DFT results

- initially bare Nb(110), after adsorbing 9.8 Br per nm², 0.92 nm² cell: r2SCAN+rVV10 (remark: from a provisional projection) mean Br-Nb ICOHP (added Br bonded to 3 Nb) -2.16 eV, mean Br-Nb bond order ICOBI (added Br bonded to 3 Nb) 0.34